First-principles data

Q: What does ωB97M-V//r2SCAN+rVV10 give for the reaction Zr* + 4 F* + 3 Hacac(g) → Zr vacancy + ZrF(acac)3(g) + 3 HF(g) at a top Zr atom (originally bonded to 6 F) on (100) surface of β-ZrF4 (periodic surface cell, 1.54 nm² in area) (remark: r2SCAN+rVV10 missed its lab check on which materials etch)?
A: The overall reaction energy per atom removed is 3.07 eV.

Q: What does rev-vdW-DF2//r2SCAN+rVV10 give for the reaction Al* + 3 F* + HNMe2(g) → AlF2(NMe2)(g) + HF(g) at the added Al atom (originally bonded to 5 F) on α-AlF3 (01-12) surface with one additional AlF3 unit on it (periodic surface cell, 1.92 nm² in area) (remark: r2SCAN+rVV10 missed its lab check on which materials etch)?
A: The overall reaction energy per atom removed is 3.70 eV.

Q: What does r2SCAN+rVV10 give for the reaction Al* + 3 F* + SiBr4(g) → Al vacancy + AlF2Br(g) + SiFBr3(g) at a top Al atom (originally bonded to 3 O and 3 F) on fluorinated α-Al2O3(0001), with 15.3 F per nm² (1.37 nm² cell) (remark: this method missed its lab check on which materials etch)?
A: The overall reaction energy per atom removed is 4.52 eV.

Q: What does rev-vdW-DF2//r2SCAN+rVV10 give for the reaction Ga* + 3 F* + 2 HCl(g) → Ga vacancy + GaFCl2(g) + 2 HF(g) at a top Ga atom (originally bonded to 3 F and 2 O) on fluorine-passivated β-Ga2O3(010) with 11.6 fluorine atoms per nm² (periodic surface cell, 1.37 nm² in area) (remark: r2SCAN+rVV10 missed its lab check on which materials etch; the surface is metastable, as it has a lower form)?
A: The overall reaction energy per atom removed is 3.21 eV.

Task: estimate the ωB97M-V//r2SCAN+rVV10 result for the reaction Hf* + 4 F* + 2 SiCl4(g) → Hf vacancy + HfF2Cl2(g) + 2 SiFCl3(g) at a top Hf atom (originally bonded to 5 F and 1 O) on amorphous HfO2 film surface carrying 6.7 fluorine atoms per nm² (periodic surface cell, 1.19 nm² in area) (remark: r2SCAN+rVV10 missed its lab check on which materials etch; one patch of a glass that a learned potential made; the surface is metastable, as it has a lower form).
Answer: overall reaction energy per atom removed 3.81 eV

Task: estimate the RPBE//r2SCAN+rVV10 result for the reaction In* + 3 F* + 2 HCl(g) → In vacancy + InFCl2(g) + 2 HF(g) at a top In atom (originally bonded to 3 O and 3 F) on F-terminated bixbyite In2O3(111) (3.4 F nm⁻²) (periodic surface cell, 1.78 nm² in area) (remark: r2SCAN+rVV10 missed its lab check on which materials etch).
Answer: overall reaction energy per atom removed 2.72 eV

Task: estimate the RPBE//r2SCAN+rVV10 result for the etch reaction HfF4(s) + Htfac(g) → HfF3(tfac)(g) + HF(g) (tfac = trifluoroacetylacetonate) of HfF4(s) (space group C2/c) (remark: only r2SCAN+rVV10 has a lab check's verdict).
Answer: overall reaction energy per atom removed 0.65 eV

Task: estimate the RPBE//r2SCAN+rVV10 result for the reaction Zr* + 4 F* + HI(g) → Zr vacancy + ZrF3I(g) + HF(g) at a top Zr atom (originally bonded to 6 F) on β-ZrF4(100) (1.54 nm² cell) (remark: r2SCAN+rVV10 missed its lab check on which materials etch).
Answer: overall reaction energy per atom removed 1.01 eV

Task: estimate the HSE06-D3(BJ)//r2SCAN+rVV10 result for the reaction Ga* + 3 F* + 2 Hhfac(g) → Ga vacancy + GaF(hfac)2(g) + 2 HF(g) at a top Ga atom (originally bonded to 5 F) on GaF3(01-12) (5-fold-coordinated site) (periodic surface cell, 2.01 nm² in area) (remark: r2SCAN+rVV10 missed its lab check on which materials etch).
Answer: overall reaction energy per atom removed 3.24 eV

Q: What does RPBE//r2SCAN+rVV10 give for the etch reaction CoCl2(s) + HCOOH(g) → CoCl(HCOO)(g) + HCl(g) of CoCl2(s) (space group R-3m) (remark: only r2SCAN+rVV10 has a lab check's verdict)?
A: The overall reaction energy per atom removed is 1.17 eV.

Q: What does r2SCAN+rVV10 give for the etch reaction LaF3(s) + HCOOH(g) → LaF2(HCOO)(g) + HF(g) of LaF3(s) (space group P-3c1)?
A: The overall reaction energy per atom removed is 4.39 eV.

Task: estimate the r2SCAN+rVV10 result for the etch reaction MgO(s) + 2 H(Me2amd)(g) → Mg(Me2amd)2(g) + H2O(g) (Me2amd = N,N'-dimethylacetamidinate) of bulk MgO (space group Fm-3m).
Answer: overall reaction energy per atom removed 2.09 eV